Calculated properties

Within r2SCAN+D3(BJ)-ATM, Cu on the Cd site in ordered Mg0.75Cd0.25O (Pmn2_1, No. 31) (site fraction 1/4) (remark: doubtful: it includes the strain energy of another functional's geometry) is found to have a substitution energy of 1.80 eV.
Within r2SCAN+SOC, Bi substituting for As (8-fold site) in WAs2 (C2/m) (1 in 24) (remark: doubtful: it includes the strain energy of another functional's geometry) is found to have a substitution energy of 1.82 eV.
Within r2SCAN, Si on the Ge site in ZrGeO4 (C2/c, No. 15) (site fraction 1/4) is found to have a substitution energy of -3.22 eV.
Al on the Zn site (site 4 of 4) in Zn7Ir3 (P-1, No. 2) (site fraction 1/21) was studied in r2SCAN+rVV10, where its substitution energy equals -0.47 eV.
Within AM05, Fe on the Au site in Au2Nb3 (I4/mmm, No. 139) (site fraction 1/10) (remark: doubtful: it includes the strain energy of another functional's geometry) is found to have a substitution energy of 1.02 eV.
Cd on the W site in MnP-type WP (site fraction 1/16) was studied in optB88-vdW (remark: doubtful: it includes the strain energy of another functional's geometry), where its substitution energy equals 2.18 eV.
Ni on the Cd site in CdSe (Fm-3m, No. 225) (site fraction 1/16) was studied in PBEsol, where its substitution energy equals 1.10 eV.
Within MACE-MPA-0 (machine-learned potential), As on the Nb site (site 1 of 2) in NbSe2 (P6_3/mmc, No. 194) (site fraction 1/12) (remark: doubtful: it includes the strain energy of another functional's geometry) is found to have a substitution energy of 3.11 eV.
Within LDA, Sc on the Ga site (2-fold site) in Ga3Fe (P4_2/mnm, No. 136) (site fraction 1/24) (remark: doubtful: it includes the strain energy of another functional's geometry) is found to have a substitution energy of -0.01 eV.
Within SOGGA11, Al on the Pt site in Pt2Ta (I4/mmm, No. 139) (site fraction 1/18) (remark: doubtful: it includes the strain energy of another functional's geometry) is found to have a substitution energy of 0.05 eV.
Ag on the W site in hexagonal WN (P-6m2, No. 187) (site fraction 1/18) was studied in r2SCAN, where its substitution energy equals 0.36 eV.
W on the Bi site (site 2 of 2) in monoclinic BiBaO3 (C2/m, No. 12) (site fraction 1/6) was studied in r2SCAN+D3(BJ), where its substitution energy equals -5.39 eV.
Within HSE06, S on the Cl site in TaCs2ClBr5 (I4mm, No. 107) (site fraction 1/4) (remark: doubtful: it includes the strain energy of another functional's geometry) is found to have a substitution energy of 0.04 eV.
S substituting for N (site 1 of 2) in Sc2Hf3NbN6 (C2/m) (1 in 18) was studied in MS-B86bl (remark: doubtful: it includes the strain energy of another functional's geometry), where its substitution energy equals 2.41 eV.
Within HSE06, Si on the P site in Ag3PSe4 (Pmn2_1, No. 31) (site fraction 1/4) (remark: doubtful: it includes the strain energy of another functional's geometry) is found to have a substitution energy of -0.47 eV.
Zn on the Cu site in L12 Cu3Au (site fraction 1/24) was studied in PBEsol (remark: doubtful), where its substitution energy equals -0.33 eV.
Within HSE06, Zn on the Tl site (next to 3 F and 3 O) in Tl3TeO3F3 (R3, No. 146) (site fraction 1/9) is found to have a substitution energy of 0.29 eV.
Within r2SCAN, In on the Zn site in ordered Zn0.5Cd0.5Te (R3m, No. 160) (site fraction 1/7) (remark: doubtful) is found to have a substitution energy of 0.83 eV.
Within r2SCAN+SOC, Sn substituting for Ga (site 1 of 3) in Sc4Ga3Ge (Pmm2) (1 in 12) (remark: doubtful: it includes the strain energy of another functional's geometry) is found to have a substitution energy of 0.09 eV.
Ge on the Pb site in Pb2HgSr4 (R-3m, No. 166) (site fraction 1/8) was studied in PBEsol, where its substitution energy equals 0.12 eV.
Nb substituting for Mn in L12 MnPt3 (Pm-3m) (1 in 8) was studied in r2SCAN (remark: doubtful), where its substitution energy equals -1.24 eV.
Within PET-OMat-S (machine-learned potential), Pd substituting for Ni in Na2NiH4 (I4/mmm) (1 in 9) is found to have a substitution energy of -0.35 eV.
Within r2SCAN, Mn on the Ni site in Ni2Mg (Fd-3m, No. 227) (site fraction 1/16) (remark: doubtful) is found to have a substitution energy of 0.07 eV.
Within PBEsol, Br on the S site in HgAg2GeSTe3 (Cm, No. 8) (site fraction 1/4) is found to have a substitution energy of 0.08 eV.
Mo on the Si site in A15 V3Si (Pm-3n, No. 223) (site fraction 1/8) was studied in rMS-RPBEl, where its substitution energy equals 1.52 eV.
Within HSE06, Hg on the Ga site in Ga4Pt4Ca3 (I-42m, No. 121) (site fraction 1/12) is found to have a substitution energy of 1.26 eV.
Zn substituting for Hg (next to 2 Se and 2 Te) in Hg3SeTe2 (Imm2) (1 in 15) was studied in HSE06 (remark: doubtful: it includes the strain energy of another functional's geometry), where its substitution energy equals -0.72 eV.
S on the Se site in Cu5Se2O (P2_1/m, No. 11) (site fraction 1/8) was studied in PET-OMat-S (machine-learned potential), where its substitution energy equals -0.14 eV.
Te substituting for Sb in LaZnSbS (R-3m) (1 in 8) was studied in HSE06 (remark: doubtful: it includes the strain energy of another functional's geometry), where its substitution energy equals -0.30 eV.
Within PBEsol, Pb on the Pt site in NiPtCa2N (P4/mmm, No. 123) (site fraction 1/6) is found to have a substitution energy of 0.90 eV.
Sc on the Ca site (15-fold site) in Ga3Cu8Ca3 (P-1, No. 2) (site fraction 1/6) was studied in PBEsol, where its substitution energy equals -0.58 eV.
Re substituting for Mo in TaVMoRu (P4mm) (1 in 8) was studied in SOGGA (remark: doubtful: it includes the strain energy of another functional's geometry), where its substitution energy equals -0.39 eV.